Au₃Rh (space group No. 221); PBEsol; DOS near E_F (about ±0.4 eV): 0.996 states/eV per atom; isotropic shear modulus μ (Hill approximation): 33.37 GPa; Young's modulus (Voigt–Reuss–Hill average): 94.82 GPa; Γ-point frequency of the computational cell's topmost phonon branch: 183.2 cm-1; mixing energy relative to Au and Rh in the Fm-3m structure: 156.5 meV per atom; Poisson's ratio ν_H in the Hill approximation: 0.421